First-principles data

ScNbO$_4$ in Cmmm by MACE-MPA-0 (machine-learned potential) => bulk modulus 173 GPa
VCoSi in F$\bar{4}$3m by SevenNet-l3i5 (machine-learned potential) => bulk modulus 222 GPa
Co$_4$NiSn$_{10}$ in I4/mmm by SevenNet-l3i5 (machine-learned potential) => bulk modulus 77 GPa
B2NP in P-6m2 by GFN1-xTB (tight binding) (remark: doubtful: it relaxed to a cell whose proportions differ from the given one's by over 8%) => bulk modulus 108 GPa
rock-salt InSe in Fm-3m by MACE-MPA-0 (machine-learned potential) => bulk modulus 34 GPa [observed: bulk modulus = 51.2 GPa (rock-salt, high-pressure phase, equation of state extrapolated to zero pressure, powder XRD)]
W$_3$Pt in Pm$\bar{3}$m, on the lattice of Ni3Pt by MACE-MPA-0 (machine-learned potential) => bulk modulus 771 GPa
CuPt-ordered GaP$_{0.5}$As$_{0.5}$ by GGA-PBEsol => bulk modulus 77 GPa
InAlO$_3$ in R$\bar{3}$c by GGA-PBEsol => bulk modulus 195 GPa